Calculated properties

1. V_O + N near the interface of a-Al<sub>2</sub>O<sub>3</sub> on a-InGaZnO<sub>4</sub>, 2.4 Å into the amorphous InGaZnO4 from interface 1: HSE06 (remark: one site in one model; a nearby site is lower; a lower state of another sort isn't counted; a lower structure may be missing; includes a wider rearrangement of the stack; its depth differs with its charge; not checked against measurements) ΔE<sub>pass</sub> relative to N<sub>2</sub> molecules, E<sub>F</sub> at mid-gap of a-InGaZnO<sub>4</sub> (negative = exothermic) 1.80 eV, E<sub>reaction</sub> (passivation by NH<sub>3</sub>, −3/2 H<sub>2</sub>) at E<sub>F</sub> = E<sub>midgap</sub> of a-InGaZnO<sub>4</sub>, negative for exothermic 2.91 eV
2. an O vacancy with added N near the interface of amorphous SiO2 on amorphous InGaZnO4 (model 2), 0.4 Å into the amorphous SiO2 from interface 1: HISS (remark: one site in one model; includes a wider rearrangement of the stack; not checked against measurements) ΔE<sub>pass</sub> relative to N<sub>2</sub> molecules, E<sub>F</sub> at mid-gap of a-InGaZnO<sub>4</sub> (negative = exothermic) 1.40 eV, E<sub>reaction</sub> (passivation by NH<sub>3</sub>, −3/2 H<sub>2</sub>) at E<sub>F</sub> = E<sub>midgap</sub> of a-InGaZnO<sub>4</sub>, negative for exothermic 2.63 eV